DFT results

Calculations on the complex formed by an Ag substitutional on Zn and an Al substitutional on Zn in zinc-blende ZnS (global-minimum configuration found for each charge state) with HSE06 (remark: not checked against measurements) yield a relaxation volume in charge state 0 of 7.2 Å³, a lower bound over defect orientations of the formation energy change per unit tensile biaxial strain in the (001) plane, defect charge 0 of -32 meV/%, a max. slope of formation energy vs. (001) biaxial tensile strain across orientational variants of the defect, charge 0 of -26 meV/%, a strain sensitivity of the defect formation energy under [110] uniaxial tensile stress, signed minimum over orientations (q = 0) of -17 meV/% and a dE_f/dε for uniaxial stress ∥ [110] (ε > 0 in tension, q = 0, max. over orientations) of -12 meV/%. Calculations on Si on C's site next to interstitial O in 4H-SiC (P63mc) (in its lowest form at each charge) with DD-r2SCAN (remark: not checked against measurements) yield a relaxation volume in charge state 0 of 22.8 Å³, a dE_f/dε for biaxial strain in the (001) plane, tension positive, q = 0 of -659 meV/%, a strain sensitivity of the defect formation energy under [100] uniaxial tensile stress, signed minimum over orientations (q = 0) of -326 meV/% and a dE_f/dε for uniaxial stress ∥ [100] (ε > 0 in tension, q = 0, max. over orientations) of -179 meV/%. Calculations on N on O's site next to Zr on Ga's site in beta-Ga2O3 (C2/m) (in its lowest form at each charge) with DD-r2SCAN (remark: the pair may not be bound; not checked against measurements) yield a defect relaxation volume in charge state +2 at E$_{F}$ = E$_{VBM}$ of 11.1 Å³, a V$_{rel}$ (q = +2, E$_{F}$ = CBM) of 25.5 Å³, a dΔE_f/dε for (001) in-plane biaxial strain (positive in tension), q = +2, ε$_{F}$ = 0 at the VBM of -359 meV/% and a linear coefficient of E$_{f}$(ε) for uniaxial stress in the [100] direction, ε > 0 in tension, charge state +2, ε$_{F}$ at the VBM of -140 meV/%. Calculations on Cr on Sn's site in rutile SnO2 (P42/mnm) (in its lowest form at each charge) with DD-r2SCAN (remark: not checked against measurements) yield a relaxation volume in charge state 0 of -8.0 Å³. Calculations on the complex formed by a Mn substitutional on Ga and a N vacancy in wurtzite GaN (global-minimum configuration found for each charge state) with DD-r2SCAN (remark: not checked against measurements) yield a relaxation volume in charge state 0 of -0.2 Å³, a dE_f/dε for biaxial strain in the (001) plane, tension positive, q = 0 of 7 meV/% and a formation energy change per unit tensile strain under [100] uniaxial stress, defect charge 0 of 2 meV/%.